Simulation summary

formula & functional & remark & result \\
\hline
Sr$_{0.5}$Ca$_{0.5}$HfO$_3$/PbTiO$_3$ interface, coherently strained to (001)-oriented PrScO$_3$ & a dielectric-dependent hybrid + spin-orbit coupling & this method failed a lab check: barrier for electrons & electron barrier from the first layer into the second -2.619 eV \\
AlAs$_{0.5625}$P$_{0.4375}$/AlP interface, coherently strained to (001)-oriented In$_{0.125}$Al$_{0.875}$P & HSE06 + spin-orbit coupling & - & electron barrier from the first layer into the second -0.148 eV; hole barrier from the first layer into the second 0.356 eV; calculated first layer's gap 1.942 eV; calculated second layer's gap 2.150 eV \\